calcium molybdenum nickel phosphide (CaMoNiP2) [No. 119]
functional: r²SCAN
imaginary dielectric function ε_2 (interband only) at 0.5 eV: 20
imaginary dielectric function ε_2 (interband only) at 0.75 eV: 19
imaginary dielectric function ε_2 (interband only) at 1 eV: 18
imaginary dielectric function ε_2 (interband only) at 1.25 eV: 18
imaginary dielectric function ε_2 (interband only) at 1.5 eV: 16
imaginary dielectric function ε_2 (interband only) at 2 eV: 16

intermetallic V4Co5 [No. 139]
functional: r²SCAN
remark: metallic, and in good metals electrons carry most of the heat
B/G: 2.41
longitudinal sound velocity: 6.10 km s⁻¹
transverse elastic wave velocity v_t: 3.15 km s⁻¹
mean sound speed: 3.53 km s⁻¹
θ_D: 464 K
κ_ph,min: 1.3 W/(m·K)